Simulation summary

When Y2PdGe (Amm2) is calculated with SCAN, the energy of formation is -1.0 eV per atom.
We ran DFT (PBEsol) on Pt2Si (I4/mmm) (+1.8% shear strain between [110] and [001]) and found that its density of states within about 0.2 eV of the Fermi level is 0.249 states/eV per atom, its mean Fermi velocity is 10.44 10⁵ m/s, its energy relative to the unstrained cell is 1.003 meV/atom and its shear stress is 1.127 GPa.